{"formula": "α-cristobalite SiO2(101) with 4.9 single silanols per nm²", "case": "reaction O-V(NMe2)3* + H2O → O-V(NMe2)2(OH)* + HNMe2 (co-reactant's ligand exchange; following O-H* + V(NMe2)4 → O-V(NMe2)3* + HNMe2; the grafted V is bonded to one O of the surface), 1.63 nm² cell", "xc": "r²SCAN+rVV10", "remark": "the reference surface isn't in its lowest form; the reference surface relaxed to a lower form", "zero-point correction to the activation barrier (from the adsorbed state) [eV]": -0.04, "zero-point correction to the transition-state energy (relative to the separated reactants) [eV]": 0.09, "zero-point correction to the adsorption energy before reaction [eV]": 0.13, "zero-point correction to the reaction energy (from the separated reactants to the separated products) [eV]": 0.10}
{"formula": "fluorinated m-HfO2(-111), F areal density 18.3 × 10¹⁴ cm⁻²", "case": "ligand transfer F* + CCl4 → Cl* + CFCl3, which hands Cl to a top Hf atom (originally bonded to 5 F and 3 O), simulation cell with a 1.31 nm² cross-section parallel to the surface", "xc": "r²SCAN+rVV10", "remark": "the starting site has a lower form; the surface is metastable, as it has a lower form", "zero-point correction to the activation barrier (from the adsorbed state) [eV]": -0.01, "zero-point correction to the transition-state energy (relative to the separated reactants) [eV]": 0.01, "zero-point correction to the adsorption energy before reaction [eV]": 0.02}
{"formula": "clean (110) face of InAs", "case": "reaction Zn(CH3)2(g) → ZnCH3* + CH3* (dissociative adsorption; ZnCH3 goes to the As atom and CH3 to the In atom) at two bonded surface atoms (bare In and bare As), cell cross-section 1.57 nm² parallel to the surface", "xc": "r²SCAN+rVV10", "zero-point correction to the activation barrier (from the adsorbed state) [eV]": 0.02, "zero-point correction to the transition-state energy (relative to the separated reactants) [eV]": 0.03, "zero-point correction to the adsorption energy before reaction [eV]": 0.02, "zero-point correction to the reaction energy (from the separated reactants to the product) [eV]": 0.04}
{"formula": "H-Si(110) surface with each top Si atom singly terminated", "case": "etch step (*Si)Si(OH)3 + H2O(g) + NH3(g) → *SiH + NH3(g) + Si(OH)4(g) (H2O breaking the last Si-Si back bond, with NH3 as the proton's relay; once the site has reacted with 2 H2O), computational cell spanning 1.25 nm² in the surface plane", "xc": "r²SCAN+rVV10", "remark": "the saddle covers only a later part of the step", "zero-point correction to the activation barrier (from the start of the path) [eV]": 0.06, "zero-point correction to the transition-state energy (relative to the separated reactants) [eV]": 0.25}
{"formula": "bare Ta(110)", "case": "reaction TiCl3* → TiCl2* + Cl* (further dissociation; following TiCl4 → TiCl3* + Cl*; the grafted Ti is bonded to four Ta of the surface), 1.23 nm² cell", "xc": "r²SCAN+rVV10", "zero-point correction to the activation barrier (from the start of the path) [eV]": -0.01, "zero-point correction to the reaction energy [eV]": 0.00}
{"formula": "fluorinated α-phase Al2O3(0001) with 10.2 F per square nanometre", "case": "ligand transfer F* + HI → I* + HF, which hands I to a top Al atom (originally bonded to 2 O and 2 F), simulation cell with a 1.37 nm² cross-section parallel to the surface", "xc": "r²SCAN+rVV10", "remark": "the starting site has a lower form", "zero-point correction to the activation barrier (from the adsorbed state) [eV]": -0.04, "zero-point correction to the transition-state energy (relative to the separated reactants) [eV]": 0.01, "zero-point correction to the adsorption energy before reaction [eV]": 0.04, "zero-point correction to the reaction energy (from the separated reactants to the separated products) [eV]": 0.06}
{"formula": "InP (110) surface, otherwise clean", "case": "reaction H* + H* → H2(g) (recombinative desorption) at two top atoms that face each other across a trough (In-H and P-H), cell cross-section 1.47 nm² parallel to the surface", "xc": "r²SCAN+rVV10", "zero-point correction to the activation barrier [eV]": -0.10, "zero-point correction to the reaction energy (to the separated products) [eV]": -0.11}
{"formula": "Si0.5Ge0.5(100)-(2×1):H (one H per dimer atom)", "case": "etch step H2O2(g) → H2O (near the surface, with no covalent bond to it) + O (on a further Ge and its neighbour Ge), with the surface's Ge-Ge and Ge-Ge parted (the first reaction of H2O2 near the Ge-Ge back bond of (*Ge)(*Si)(*SiH)GeH), near the site: one Ge that starts bonded to Si at 2.38, Ge at 2.44, Ge at 2.44 and Ge at 2.46 Å, 1.22 nm² cell", "xc": "r²SCAN+rVV10", "remark": "one random arrangement of the alloy", "zero-point correction to the activation barrier (from the adsorbed state) [eV]": -0.08, "zero-point correction to the transition-state energy (relative to the separated reactants) [eV]": -0.07, "zero-point correction to the adsorption energy before reaction [eV]": 0.01, "zero-point correction to the reaction energy (from the separated reactants to the product) [eV]": -0.02}
{"formula": "Ge(111), with one H on each top Ge atom", "case": "etch step (*Ge)Ge(OH)3 + H2O(g) + NH3(g) → *GeH + Ge(OH)4(g) + NH3(g) (H2O breaking the last Ge-Ge back bond, with NH3 as the proton's relay; once the site has reacted with 2 H2O), 1.25 nm² cell", "xc": "r²SCAN+rVV10", "zero-point correction to the activation barrier (from the adsorbed state) [eV]": 0.05, "zero-point correction to the transition-state energy (relative to the separated reactants) [eV]": 0.23, "zero-point correction to the co-adsorption energy of both molecules before reaction [eV]": 0.18}
{"formula": "bixbyite In2O3(111) ALD starting surface with 3.4 bridging hydroxyls (OH) per nm²", "case": "reaction O-SnMe3* + H2O → O-SnMe2(OH)* + CH4 (co-reactant's ligand exchange; following O-H* + SnMe4 → O-SnMe3* + CH4; the grafted Sn is bonded to one O of the surface), cell cross-section 1.78 nm² parallel to the surface", "xc": "r²SCAN+rVV10", "zero-point correction to the activation barrier (from the adsorbed state) [eV]": 0.02, "zero-point correction to the transition-state energy (relative to the separated reactants) [eV]": 0.13, "zero-point correction to the adsorption energy before reaction [eV]": 0.12, "zero-point correction to the reaction energy (from the separated reactants to the separated products) [eV]": 0.04}
{"formula": "bare GaN(10-10)", "case": "etch step *NH2 + *NH → *N + NH3(g) (NH3 forming from NH2 and a neighbouring NH; once the site has reacted with 3 HBr), 0.99 nm² cell", "xc": "r²SCAN+rVV10", "remark": "the initial surface may have a lower form", "zero-point correction to the activation barrier [eV]": -0.18, "zero-point correction to the reaction energy (to the separated products) [eV]": -0.16}
{"formula": "β-Si3N4(0001) with 6.0 F and 6.0 NH per nm²", "case": "ligand transfer F* + HBr → Br* + HF, which hands Br to a top Si atom (originally bonded to 3 N and 1 F), 1.50 nm² cell", "xc": "r²SCAN+rVV10", "zero-point correction to the activation barrier (from the adsorbed state) [eV]": 0.02, "zero-point correction to the transition-state energy (relative to the separated reactants) [eV]": 0.05, "zero-point correction to the adsorption energy before reaction [eV]": 0.03, "zero-point correction to the reaction energy (from the separated reactants to the separated products) [eV]": 0.04}
{"formula": "bare MgO(100)", "case": "ligand transfer O* + SiF4 → O-SiF3* + F*, which hands F to a top Mg atom (originally bonded to 5 O), 1.41 nm² cell", "xc": "r²SCAN+rVV10", "remark": "the saddle covers only a later part of the step; the saddle may be that of another motion", "zero-point correction to the activation barrier (from the adsorbed state) [eV]": -0.02, "zero-point correction to the transition-state energy (relative to the separated reactants) [eV]": 0.02}
{"formula": "diamond(100)-(2×1) surface whose dimer atoms each carry one F", "case": "etch step F(g) → F (on the site's own C), with the surface's C-C parted (the first reaction of F• near the C-C back bond of (*C)2(*CF)CF), simulation cell with a 1.01 nm² cross-section parallel to the surface", "xc": "r²SCAN+rVV10", "zero-point correction to the activation barrier (from the adsorbed state) [eV]": 0.00, "zero-point correction to the transition-state energy (relative to the separated reactants) [eV]": 0.01, "zero-point correction to the adsorption energy before reaction [eV]": 0.01, "zero-point correction to the reaction energy (from the separated reactants to the product) [eV]": 0.09}
{"formula": "bare Co(0001)", "case": "reaction F* + BF2* → BF3 (ligand's removal by a reducing agent's fragment; following BF3 → BF2* + F*; the grafted B is bonded to two Co of the surface), 0.84 nm² cell", "xc": "r²SCAN+rVV10", "zero-point correction to the activation barrier [eV]": -0.02, "zero-point correction to the reaction energy (to the separated products) [eV]": 0.05}
{"formula": "α-PdCl2(110)", "case": "ligand transfer Cl* + Hacac → acac* + HCl, which hands acac to a top Pd atom (originally bonded to 4 Cl), 1.55 nm² cell", "xc": "r²SCAN+rVV10", "remark": "the saddle may be that of another motion", "zero-point correction to the activation barrier (from the adsorbed state) [eV]": -0.14, "zero-point correction to the transition-state energy (relative to the separated reactants) [eV]": -0.14}